First-principles data

| formula | space group | method | remark | result |
|---|---|---|---|---|
| Cd$_{4}$Zn$_{3}$S$_{7}$ (cadmium zinc sulfide) | Imm2 | Stillinger-Weber (force field) | - | VRH shear modulus G 36.03 GPa; isotropic Young's modulus in the Voigt–Reuss–Hill (VRH) scheme 92.26 GPa; ν$_{H}$ 0.280; speed of sound (longitudinal, polycrystalline) 5.085 km/s; v$_{t}$ (polycrystal) 2.809 km/s; Debye temperature from elastic constants 329.6 K |
| Zn<sub>3</sub>HgSeSTe<sub>2</sub> | Cm | Stillinger-Weber (force field) | - | VRH shear modulus G 25.85 GPa; isotropic Young's modulus in the Voigt–Reuss–Hill (VRH) scheme 68.77 GPa; ν$_{H}$ 0.330; speed of sound (longitudinal, polycrystalline) 4.094 km/s; v$_{t}$ (polycrystal) 2.061 km/s; Debye temperature from elastic constants 232.2 K |
| FeCoPt$_{2}$B$_{4}$ (iron cobalt platinum boride) | Pm | SevenNet-l3i5 (machine-learned potential) | doubtful: it relaxed to a cell whose proportions differ from the given one's by over 8% | VRH shear modulus G 64.53 GPa; isotropic Young's modulus in the Voigt–Reuss–Hill (VRH) scheme 178.6 GPa |
| Fe7Ni | C2/m | EAM (force field) | - | VRH shear modulus G 77.03 GPa; isotropic Young's modulus in the Voigt–Reuss–Hill (VRH) scheme 203.5 GPa; ν$_{H}$ 0.321; speed of sound (longitudinal, polycrystalline) 5.996 km/s; v$_{t}$ (polycrystal) 3.080 km/s; Debye temperature from elastic constants 455.1 K |